fcc Fe was studied in DFT-r2SCAN (remark: not the ground state), where its net magnetization equals 2.80 μB per atom. As measured, Fe (fcc, Fm-3m) has a saturation moment per atom of 2.5 μB (film, metastable fcc, epitaxial, high-spin, lattice constant 3.65 A).
Within MS2, FeRu (R-3m) (remark: not the ground state) is found to have a net magnetization of 1.03 μB per atom.